Calculated properties

compound  space group  system  theory  remark  result
MgCdS2  P3m1  -2% uniaxial strain along [1-100]  r²SCAN  -  energy relative to the unstrained structure 1.631 meV atom⁻¹; uniaxial stress (tension positive) -1.012 GPa
Mg2Zn3Se4Te  R3m  -1.2% uniaxial strain along [1-100]  SevenNet-l3i5 (machine-learned potential)  -  volume per atom 26.1 A^3/atom
YCuSe2  P3m1  -  GGA-PBEsol  -  formation energy -0.94 eV per atom
WNb2C3  Cm  -  PET-MAD-S 1.6 (machine-learned potential)  -  volume per atom 11.3 A^3/atom
ordered Cd0.8Zn0.2S0.6Se0.4  Imm2  -  PET-OMat-S+D3(BJ) (machine-learned potential)  -  G_VRH 17.49 GPa; isotropic Young's modulus in the Voigt–Reuss–Hill (VRH) scheme 47.58 GPa; ν_VRH 0.360; polycrystalline longitudinal sound velocity 3.972 km/s; isotropic aggregate VS 1.857 km/s; elastic-constant Debye temperature TD 212.4 K
HfWGe2Si2  P4mm  on the lattice of NbWGe2Si2  r²SCAN  -  bulk resistivity at room temperature 19.2 μΩ cm
Cu4CaP2  R-3m  -0.5% biaxial strain in the (0001) plane  HSE  without LO-TO splitting  highest Γ-point phonon frequency 284 1/cm
ordered K2S0.5Se0.5  P4/mmm  -  mBEEF  -  electron band mass 0.39 m₀